First-principles data

According to r2SCAN meta-GGA, P on the Se site (P_Se) (next to 1 Sb and 2 Y) in K2YSbSe4 (P2/m) (site fraction 1/16) has a lattice constant a of 7.307 Å, a lattice constant b of 4.223 Å, a lattice constant c of 7.978 Å, a mean distance from the doped site to its 3 nearest neighbours of 2.722 Å and a change in volume per atom of 0.303 %.